DFT results

1. melt-quenched amorphous InGaZnO4 (quench rate 270 K/ps), O atom (bonded to 1 In, 1 Ga and 1 Zn; 2.75 Å from the defect) at an O vacancy holding one H (charge -1; as H on metal; the missing O was bonded to 1 In, 1 Ga and 2 Zn; nearest metals Zn at 1.7 Å, Zn at 1.8 Å, Ga at 1.8 Å, In at 2.6 Å and Zn at 3.3 Å): HSE06 on r2SCAN geometries (remark: such values missed their lab check; a learned potential made the glass; it may ionize in a larger cell; metals trap two of the electrons, and in HSE06 such forms are almost never as stable as charge +1; the sign means little, as η is near 1) C_Q (e²qQ/h) of ¹⁷O 4.24 MHz